First-principles data

The reaction O-H* + RuCpEt(CO)2 → O-Ru(C5H5)(CO)2* + C2H6 (RuCpEt(CO)2 = dicarbonyl(cyclopentadienyl)(ethyl)ruthenium) at a full inhibitor layer of bis(dimethylamino)dimethylsilane (bound by SiMe2(NMe2)2 + H* → SiC4H12N* + C2H7N; 2.1 per nm²) on OH-terminated amorphous SiO$_2$ (4.1 OH nm⁻²) (lateral cell area: 1.45 nm²) was studied in r2SCAN+rVV10 (remark: not checked against measurements; a structure isn't fully relaxed; from a constrained structure, not a true saddle; one patch of a glass that a learned potential made; the slab has a lower form), where its apparent activation energy relative to the separated reactants equals 2.79 eV, its activation energy E$_a$ referenced to the adsorbed state equals 3.57 eV and its change in transition-state energy due to the inhibitor (inhibited − uninhibited, most favorable site on each) equals 2.67 eV.
Within r2SCAN+rVV10, the reaction O-H* + Zr(NMe2)4 → O-Zr(NMe2)3* + HNMe2 (Zr(NMe2)4 = tetrakis(dimethylamido)zirconium) at a full inhibitor layer of butanethiol (bound by BuSH + OH* → C4H9S* + H2O; 3.0 per nm²), less one molecule per cell, on hydroxylated monoclinic ZrO$_2$($\bar{1}$11) with 4.5 bridging OH nm⁻² (lateral cell area: 1.33 nm²) (remark: an unconfirmed saddle; other bonds change too) is found to have a transition-state H–N distance (reacting atoms) of 1.41 Å, a transition-state Zr–O distance (reacting atoms) of 2.27 Å, a transition-state O–H distance (reacting atoms) of 1.15 Å and a transition-state Zr–N distance (reacting atoms) of 2.24 Å.